Calculated properties

Q: What does optB88-vdW//r2SCAN+rVV10 give for an inhibitor layer of butanethiol (bound by BuSH → C4H9S* + ½ H2) on H-covered Ru(0001) (1 ML, fcc sites) (1.57 nm² cell) (remark: r2SCAN+rVV10 missed its lab check on layers' densities and losses; this layer may not form)?
A: The ΔE_rxn per added molecule, 0 → 0.6 nm⁻² is -0.48 eV.

Task: estimate the transition-state theory on optB88-vdW//r2SCAN+rVV10 result for the reaction [C4H9S]* + MoO2Br2 → Br* + [C4H9S]MoO2Br at a full inhibitor layer of butanethiol (bound by BuSH → C4H9S* + ½ H2; 6.1 per nm²) on W (110), bare (1.48 nm² cell, gas at 10 Pa) (remark: not checked against measurements; from a constrained structure, not a true saddle; the adsorbed precursor is ionized, so this holds only at about one per cell; the top may be a constrained point on the way into the layer; with estimated vibrations).
Answer: log10 of the rate constant from the adsorbed state in s⁻¹ at 400 °C -12.8

Task: estimate the transition-state theory on rev-vdW-DF2//r2SCAN+rVV10 result for the reaction O-H* + RuCp2 → O-Ru(C5H5)* + CpH (RuCp2 = bis(cyclopentadienyl)ruthenium) on hydroxylated monoclinic HfO2(-111), with 2.3 terminal OH and 2.3 bridging OH per nm² (1.31 nm² cell, gas at 10 Pa) (remark: this method missed its lab check on sticking probabilities; the reference surface relaxed to a lower form).
Answer: Arrhenius activation energy referenced to the adsorbed state at 250 °C 1.76 eV, log10 of the rate constant from the adsorbed state in s⁻¹ at 250 °C -4.9, log10(k_−1/s⁻¹) for the reverse step at 250 °C 9.7 and log10 of the reaction probability at 250 °C -16.0

Q: What does HSE06-D3(BJ)//r2SCAN+rVV10 give for dicobalt hexacarbonyl tert-butylacetylene adsorbed on a full inhibitor layer of (dimethylamino)trimethylsilane (bound by SiMe3(NMe2) + H* → SiC3H9* + C2H7N; 2.8 per nm²), less one molecule per cell, on amorphous SiO2 with 4.1 OH/nm² (1.45 nm² cell) (remark: not checked against measurements; one patch of a glass that a learned potential made; the slab has a lower form)?
A: The molecular ΔE_ads (negative for binding) is -0.94 eV.

Task: estimate the transition-state theory on rev-vdW-DF2//r2SCAN+rVV10 result for the reaction [C4H7O2]* + MoO2Cl2 → Cl* + [C4H7O2]MoO2Cl* at a full inhibitor layer of butanoic acid (bound by nPrCOOH → C4H7O2* + ½ H2; 5.6 per nm²) on clean TiN (100) facet (1.78 nm² cell, gas at 10 Pa) (remark: not checked against measurements; from a constrained structure, not a true saddle; the adsorbed precursor is ionized, so this holds only at about one per cell; the constraint may raise the top; with estimated vibrations).
Answer: Arrhenius activation energy referenced to the adsorbed state at 400 °C 1.98 eV, log10 of the rate constant from the adsorbed state in s⁻¹ at 400 °C -4.3 and log10(r_fwd / s⁻¹) per site at 400 °C, reverse reaction neglected -13.2

Q: What does transition-state theory on optB88-vdW//r2SCAN+rVV10 give for the reaction C4H11O3Si* + H2 → Si(nBu)(OH)3 + H* at a full inhibitor layer of butyltrihydroxysilane (bound by Si(nBu)(OH)3 + OH* → SiC4H11O3* + H2O; 3.6 per nm²) on amorphous Al2O3 with 7.2 OH per nm² (1.11 nm² cell, gas at 10 Pa) (remark: r2SCAN+rVV10 missed its lab check on layers' densities and losses; one patch of a glass that a learned potential made; the slab has a lower form)?
A: The log10(r_net / s⁻¹) per site at 150 °C, competing reactions neglected is -28.1, the log10(r_net / s⁻¹) per site at 250 °C, competing reactions neglected is -20.8, the log10(r_net / s⁻¹) per site at 350 °C, competing reactions neglected is -16.7 and the log10(r_net / s⁻¹) per site at 450 °C, competing reactions neglected is -14.1.

Q: What does transition-state theory on rev-vdW-DF2//r2SCAN+rVV10 give for the reaction SiH2(NEt2)2 → C8H21N2Si* + H* (by C-H scission; SiH2(NEt2)2 = bis(diethylamino)silane) at a full inhibitor layer of aniline (bound by aniline → C6H6N* + ½ H2; 5.4 per nm²), less one molecule per cell, on Cu (111), bare (1.48 nm² cell, gas at 10 Pa) (remark: not checked against measurements; with estimated vibrations)?
A: The Arrhenius activation energy referenced to the adsorbed state at 250 °C is 2.21 eV, the log10 of the rate constant from the adsorbed state in s⁻¹ at 250 °C is -9.1, the log10(k_−1/s⁻¹) for the reverse step at 250 °C is 9.4 and the log10 of the reaction probability at 250 °C is -23.9.

Q: What does transition-state theory on rev-vdW-DF2//r2SCAN+rVV10 give for HfCl4 adsorbed on a full inhibitor layer of aniline (bound by aniline → C6H6N* + ½ H2; 3.9 per nm²) on Mo(110) with a (2×1) overlayer of 0.5 ML O in threefold hollow sites (1.82 nm² cell, gas at 10 Pa) (remark: not checked against measurements; with estimated vibrations)?
A: The log10 θ_mol,eq (fractional, non-reactive) at 250 °C is -9.9.